DFT results

compound  symmetry  method  remark  alloy formation enthalpy from the Fm-3m parent compounds CaTe and MgTe [meV per atom]
tetragonal Ca1 Mg1 Te2  No. 123  DFT-LDA  doubtful: it includes the strain energy of another functional's geometry  44.29